{"compound": "RuAsTe", "space_group": "P2₁/c", "method": "r2SCAN", "average Bader volume of Ru [Å³]": 16.5, "average Bader volume of As [Å³]": 18.7, "average Bader volume of Te [Å³]": 24.6}